Crystal & Space group & Case & Theory & Result \\
\hline
FrRb3Br4 & Cmmm & - & HSE06 & lattice constant a 10.08 Å; lattice constant b 14.23 Å; lattice constant c 5.025 Å; density 3.681 g/cm³; mean distance to the nearest neighbour 3.512 Å \\
NbMo4 & P-1 & - & r²SCAN & lattice constant a 3.181 Å; lattice constant b 5.270 Å; lattice constant c 5.268 Å; density 9.862 g/cm³; mean distance to the nearest neighbour 2.737 Å; mean distance from Nb to its 8 nearest neighbours 2.770 Å \\
Hf1 S4 Zr1 & No. 10 & -1% uniaxial strain parallel to [010] & HSE06+D3 & lattice constant a 6.314 Å; lattice constant b 3.603 Å; lattice constant c 12.33 Å; density 4.780 g/cm³; mean distance to the nearest neighbour 2.534 Å; shortest distance from Zr to its first shell of neighbours 2.547 Å \\
Ag1 Al2 C2 Cl8 Cu1 O2 & No. 1 & -0.75% uniaxial strain parallel to [010] & r2SCAN+D3(BJ) & lattice constant a 6.898 Å; lattice constant b 6.924 Å; lattice constant c 8.519 Å; density 2.488 g/cm³; mean distance to the nearest neighbour 1.862 Å; shortest distance from O to its first shell of neighbours 1.124 Å \\